compound & case & method & remark & result \\
\hline
the reaction Ni(tmeda)Cl2* → NiCl2* + tmeda* on Al-terminated Ni2Al3(10-11) & tmeda: tetramethylethylenediamine & rev-vdW-DF2 & this method missed its lab check; it probably has a faster way to split; no saddle, and the path may rise further & energy of the proposed path's top above the adsorbed reactant 0.37 eV; energy of the proposed path's top relative to the gas-phase reactant -4.54 eV \\
surface reaction Al(CH$_2$CHCH$_2$)(CH$_3$)$_2$_ads → Al(CH$_3$)$_2$_ads + CH$_2$CHCH$_2$_ads on NiAl(100), Al termination & - & RPBE//rev-vdW-DF2 & no saddle was found on the path; further bonds break past the saddle & energy of the proposed path's top above the adsorbed reactant 0.10 eV; energy of the proposed path's top relative to the gas-phase reactant -1.28 eV \\
the reaction Si3H8* → SiH3SiH2* + SiH3* on Ni/Si-terminated NiSi(111) precovered with 1.9 Me-amd per nm² & 1.54 nm² cell, Me-amd: N,N'-dimethylacetamidinate & r2SCAN+rVV10//rev-vdW-DF2 & the same calculation in rev-vdW-DF2 missed its lab check on clean surfaces' barriers; the layer rearranges into a higher form than its reference, and a lower one may exist; an adsorbed state may be short-lived; it may split as it lands; the search may have missed a lower arrangement of the layer; the barrier may be far too high, as the top wasn't joined to the reactant; no saddle, as the path falls straight to the products & energy of the proposed path's top above the adsorbed reactant 0.51 eV \\
SiFI3(ads) → SiFI2(ads) + I(ads) on HfSi(210) (Si termination, b < c < a setting) & - & r2SCAN+rVV10//rev-vdW-DF2 & the same calculation in rev-vdW-DF2 missed its lab check; an adsorbate has partly split; it probably has a faster way to split; no saddle, as the path falls straight to the products & energy of the proposed path's top above the adsorbed reactant 0.06 eV \\
splitting of Al(CH$_3$)$_3$Cl* into co-products Al(CH$_3$)$_2$Cl* and CH$_3$* on the (321) face of molybdenum & - & r2SCAN+rVV10//rev-vdW-DF2 & the same calculation in rev-vdW-DF2 missed its lab check; no saddle, as the path falls straight to the products; further bonds break past the saddle; the top lies below the separated reactants or products & energy of the proposed path's top above the adsorbed reactant -0.07 eV \\
elementary step SiH$_4$* → SiH$_3$* + H* on NbSi$_2$(10$\bar{1}$2) (Si termination) with CH$_3$O pre-adsorbed at 7.8 per nm² & 1.53 nm² cell & optB88-vdW//rev-vdW-DF2 & the same calculation in rev-vdW-DF2 missed its lab check on clean surfaces' barriers; the surface itself rearranges; an adsorbed state may be short-lived; it may split as it lands; the layer rearranges into a higher form than its reference, and a lower one may exist; no saddle was found on the path & energy of the proposed path's top above the adsorbed reactant 0.74 eV \\
surface reaction Ir(CH$_2$CHCH$_2$)(CO)$_3$(ads) → Ir(CO)$_3$(ads) + CH$_2$CHCH$_2$(ads) on NH-covered Ir(111) (5.6 NH per nm²) & 1.61 nm² cell & optB88-vdW//rev-vdW-DF2 & the same calculation in rev-vdW-DF2 missed its lab check on clean surfaces' barriers; a bond is so stretched that an adsorbate may be little more than its pieces; a ligand is bound by another atom than usual; the layer rearranges into a higher form than its reference, and a lower one may exist; an adsorbed state may be short-lived; the layer has a lower arrangement that the search missed; the barrier may be far too high, as the path may not begin at the reactant's lowest pose; the search may have missed a lower arrangement of the layer; the barrier may be far too high, as the top wasn't joined to the reactant; no saddle, as the path falls straight to the products & energy of the proposed path's top above the adsorbed reactant 1.00 eV \\
decomposition of Co(CO)$_3$(NO)* to Co(CO)$_3$* + NO* on CH$_3$CH(CH$_2$)CH$_3$-covered Al/Co-terminated CoAl(110) at 2.2 CH$_3$CH(CH$_2$)CH$_3$/nm² & 0.91 nm² cell & optB88-vdW//rev-vdW-DF2 & the same calculation in rev-vdW-DF2 missed its lab check on clean surfaces' barriers; an adsorbed state may be short-lived; it may split as it lands; the layer rearranges into a higher form than its reference, and a lower one may exist; the barrier may be far too high, as the top wasn't joined to the reactant; no saddle, as the path falls straight to the products & energy of the proposed path's top above the adsorbed reactant 0.40 eV \\
reaction cyclo[CH(SiH$_3$)CHCHCHCH]* → cyclo[CH(SiH$_2$)CHCHCHCH]* + H* on Si-terminated Mo$_5$Si$_3$(110) & - & r2SCAN+rVV10//rev-vdW-DF2 & the same calculation in rev-vdW-DF2 missed its lab check; it probably has a faster way to split; no saddle was found on the path & energy of the proposed path's top above the adsorbed reactant 0.20 eV; energy of the proposed path's top relative to the gas-phase reactant -1.75 eV \\
MoOCl$_4$* dissociation into MoCl$_4$* and O* on the Si-terminated (112) surface of tetragonal MoSi$_2$ with 6.5 preadsorbed Cl atoms per nm² & 1.24 nm² cell & rev-vdW-DF2 & this method missed its lab check on clean surfaces' barriers; the surface itself rearranges; the layer rearranges into a higher form than its reference, and a lower one may exist; an adsorbed state may be short-lived; may include a further rebuilding of the surface; the barrier may be far too high, as the top wasn't joined to the reactant; no saddle, as the path falls straight to the products & energy of the proposed path's top above the adsorbed reactant 0.50 eV \\
Co(CH$_2$CHCH)(ads) → Co(ads) + CH$_2$CHCH(ads) on CoSi$_2$(110) with mixed Co/Si termination & - & r2SCAN+rVV10//rev-vdW-DF2 & the same calculation in rev-vdW-DF2 missed its lab check; the barrier may be far too high, as the top wasn't joined to the reactant; no saddle, as the path falls straight to the products & energy of the proposed path's top above the adsorbed reactant 0.42 eV \\
reaction Rh(MeCp)(chd)* → Rh(chd)* + (MeCp)* on Rh(211) & chd: 1,3-cyclohexadiene & r2SCAN+rVV10//rev-vdW-DF2 & the same calculation in rev-vdW-DF2 missed its lab check; an adsorbate's ring lies on the surface, and has nearly left its metal; no saddle, as the path falls straight to the products; the slab's lower magnetic state isn't used & energy of the proposed path's top above the adsorbed reactant 0.13 eV \\
splitting of Co(CO)$_3$(NO)* into co-products Co(CO)$_2$(NO)* and CO* on the (0001) face of cobalt & - & rev-vdW-DF2 & this method missed its lab check; a ligand is bound by another atom than usual; the barrier may be far too high, as the top wasn't joined to the reactant; it probably has a faster way to split; no saddle, as the path falls straight to the products & energy of the proposed path's top above the adsorbed reactant 0.28 eV \\